r2SCAN+rVV10 with HSE06 band edges predicts that a H atom occupying a Se lattice site in rhombohedral bismuth selenide (Wyckoff 6c, CN = 3 (Bi), d_avg = 2.85 Å, μ_i = μ_i(elemental phase)) (remark: not checked against measurements) has a defect formation enthalpy with the Fermi energy at midgap of 1.85 eV and an energetically most favorable charge state, Fermi level halfway between VBM and CBM of 1 e.